Computed values

r²SCAN gives MoPd2Au2 (P-3m1) (remark: metallic, and in good metals electrons carry most of the heat) a ratio of bulk to shear moduli (K/G) of 6.34, a longitudinal wave velocity of 3.82 km/s, a transverse acoustic velocity of 1.38 km/s, an average sound velocity of 1.57 km/s, a TD of 185 K and a minimum lattice thermal conductivity of 0.57 W m-1 K-1.
r²SCAN gives PtZn8 (I4/mmm) (remark: metallic, and in good metals electrons carry most of the heat) a ratio of bulk to shear moduli (K/G) of 3.50, a longitudinal wave velocity of 4.08 km/s, a transverse acoustic velocity of 1.86 km/s, an average sound velocity of 2.09 km/s, a TD of 259 K and a minimum lattice thermal conductivity of 0.75 W m-1 K-1.